Calculations on an O atom (bonded to 1 In and 2 Ga; to 2 In and 2 Ga without the defect; 2.28 Å from the defect) at interstitial H (charge -1; as H on metal; nearest metals Ga at 1.6 Å, In at 2.5 Å, In at 2.5 Å, Zn at 2.6 Å and Ga at 2.6 Å) in low-density a-InGaZnO4 model with ρ = 5.53 g·cm⁻³ with LAK on r2SCAN geometries (remark: such values missed their lab check; a learned potential made the glass; usually not the lowest form at this charge; the sign means little, as η is near 1) yield a quadrupole coupling C_Q of ¹⁷O of -2.84 MHz.